Calculated properties

r2SCAN run on Ba₆MgPbO₂ [No. 225] (remark: doubtful) finished: mixing enthalpy with respect to Pm-3m Ba₃MgO and Pm-3m Ba₃PbO = 28.09 meV atom⁻¹